Calculations on beryllium magnesium zinc sulfide (BeMgZn2S4) in P-42m (-1.5% (100) biaxial strain) with DD-r2SCANH yield a calculated VBM–CBM gap of 4.87 eV.
When unstrained SiO2 (phase not stated) is measured, the band gap is 9.0 eV (indirect). Calculations on SiO2 in C2 (+1.5% [100] uniaxial strain) with DFT-HSE06 yield a calculated VBM–CBM gap of 7.50 eV.
Calculations on CaPtNiGa2 intermetallic in I-4m2 with AM05 yield a calculated VBM–CBM gap of 0.00 eV.
Calculations on YZr2Ni intermetallic in P4mm with HISS+SOC yield a calculated VBM–CBM gap of 0.00 eV.
With rSCAN, we obtain for 1T-HfTe2 in P-3m1 (at p = 1.5 GPa) a calculated VBM–CBM gap of 0.00 eV.
With DFT-r2SCAN, we obtain for AlNbMo4 intermetallic in P-3m1 a calculated VBM–CBM gap of 0.00 eV.
Calculations on TaFe2Rh intermetallic in I4/mmm (in the unit cell of CrFe2Rh) with DFT (LDA) yield a calculated VBM–CBM gap of 0.00 eV.
With PBE0, we obtain for zinc aluminum tin oxide (ZnAl2SnO6) in P-3m1 (+1.6% (0001) biaxial strain) a calculated VBM–CBM gap of 1.12 eV.